DFT results

RPBE on r2SCAN geometries gives vacancy-assisted zirconium migration in Nb2N [P-31m] (Nb-site substitutional–vacancy pair, vacancy also on the Nb site) (remark: not checked against measurements) a solute-vacancy binding energy (positive if they attract) of 0.02 eV.
RPBE on r2SCAN geometries predicts that vacancy-assisted iridium migration in NbSi2 [P6_222] (Si-site substitutional–vacancy pair, vacancy also on the Si site) (remark: not checked against measurements) has a solute-vacancy binding energy (positive if they attract) of 0.65 eV.
PBEsol on r2SCAN geometries gives Pd migration by the vacancy mechanism in TiSi [Pnma] (on Ti's site, paired with a vacancy of Ti, axes b < c < a) (remark: not checked against measurements) a solute-vacancy binding energy (positive if they attract) of 0.41 eV.
RPBE on r2SCAN geometries gives Y migration by the vacancy mechanism in TaSi2 [P6222] (on Ta's site, paired with a vacancy of Ta) (remark: not checked against measurements) a solute-vacancy binding energy (positive if they attract) of 0.22 eV.
optB86b-vdW on r2SCAN geometries predicts that vacancy-assisted cadmium migration in RhSi [Pnma] (substitutional on the Si site, paired with a Si vacancy, b < a < c setting) (remark: not checked against measurements) has a solute-vacancy binding energy (positive if they attract) of 0.42 eV.
PBEsol on r2SCAN geometries predicts that vacancy-assisted zinc migration in Ti2N [P4_2/mnm] (Ti-site substitutional–vacancy pair, vacancy also on the Ti site) (remark: not checked against measurements) has a solute-vacancy binding energy (positive if they attract) of 0.29 eV.
optB86b-vdW on r2SCAN geometries predicts that vacancy-assisted scandium migration in WC [P-6m2] (W-site substitutional–vacancy pair, vacancy also on the W site) (remark: not checked against measurements; may not be converged with the cell's size) has a solute-vacancy binding energy (positive if they attract) of 0.65 eV.
PBEsol on r2SCAN geometries predicts that vacancy-assisted indium migration in IrO2 [P4_2/mnm] (Ir-site substitutional–vacancy pair, vacancy also on the Ir site) (remark: not checked against measurements) has a solute-vacancy binding energy (positive if they attract) of 0.02 eV.
PBEsol on r2SCAN geometries gives vacancy-assisted beryllium migration in VN [P-6m2] (N-site substitutional–vacancy pair, vacancy also on the N site) (remark: not checked against measurements; a structure wasn't relaxed in its final electronic state) a solute-vacancy binding energy (positive if they attract) of 1.08 eV.
RPBE on r2SCAN geometries predicts that vacancy-assisted gallium migration in ZrSi2 [Cmcm] (on Si's site, paired with a Si vacancy, axes c < a < b) (remark: not checked against measurements) has a solute-vacancy binding energy (positive if they attract) of -0.08 eV.
optB86b-vdW on r2SCAN geometries gives vacancy-assisted calcium migration in HfB2 [P6/mmm] (Hf-site substitutional–vacancy pair, vacancy also on the Hf site) (remark: not checked against measurements; may not be converged with the cell's size) a solute-vacancy binding energy (positive if they attract) of -0.36 eV.
optB86b-vdW on r2SCAN geometries predicts that vacancy-assisted iron migration in ZrC [Fm-3m] (Zr-site substitutional–vacancy pair, vacancy also on the Zr site) (remark: not checked against measurements) has a solute-vacancy binding energy (positive if they attract) of 1.84 eV.